Calculated properties

PBE+D3(BJ) gives GaAlIn4Se3S3 [Cm] an E_form of -0.56 eV atom⁻¹.

GGA-PBE predicts that ordered Ga0.5Al0.5Sb0.25As0.75 [R3m] has an E_form of -0.34 eV atom⁻¹.

GGA-PBE predicts that Fe2Ru [Fmmm] has an E_form of 0.17 eV atom⁻¹.

PET-OMat-S (machine-learned potential) predicts that ordered PdGe0.5Si0.5 [Pmc21] has an E_form of -0.47 eV atom⁻¹.

GGA-PBEsol gives zincblende boron monophosphide [F-43m] an E_form of -0.44 eV atom⁻¹. Experiment gives it a formation enthalpy of -29 kcal/mol (cubic, 295 K, from violet phosphorus).

PET-MAD-S 1.6+D3(BJ) (machine-learned potential) gives ordered In0.5Al0.25Ga0.25Sb [I-42m] an E_form of -0.20 eV atom⁻¹.

GGA-PBEsol predicts that Al3Cu2 [I4/mmm] has an E_form of -0.13 eV atom⁻¹.

RPBE predicts that CsZnBr3 [P63/mmc] has an E_form of -1.56 eV atom⁻¹.

DFT-LDA gives CdI2-type iron dibromide (remark: doubtful: it includes the strain energy of another functional's geometry) an E_form of -0.56 eV atom⁻¹. As measured, it has a formation enthalpy of -0.8547 eV/atom (298 K).

PET-MAD-S 1.6 (machine-learned potential) predicts that zincblende indium monobismuthide has an E_form of -0.10 eV atom⁻¹.

DFT-LDA predicts that Zn3Hg3STe5 [P3m1] (remark: doubtful: it includes the strain energy of another functional's geometry) has an E_form of -0.25 eV atom⁻¹.

r2SCAN meta-GGA gives AlGaInAs3 [P3m1] an E_form of -0.47 eV atom⁻¹.

r²SCAN+SOC gives ordered In0.4Ga0.2Al0.4P [R3m] (remark: doubtful: it includes the strain energy of another functional's geometry) an E_form of -0.52 eV atom⁻¹.

r2SCAN meta-GGA gives Ga2Al2Eu [I4/mmm] (remark: doubtful: it includes the strain energy of another functional's geometry) an E_form of -0.50 eV atom⁻¹.

PBE+D2 predicts that SiSb2O7 [P63/m] (remark: doubtful: it includes the strain energy of another functional's geometry) has an E_form of -1.47 eV atom⁻¹.

GGA-PBE gives silver bismuth sulphide (AgBiS2) [R-3m] (remark: doubtful: it includes the strain energy of another functional's geometry) an E_form of -0.21 eV atom⁻¹. In experiments on AgBiS2 (phase not stated), the formation enthalpy is -118.6 kJ/mol (298 K, EMF).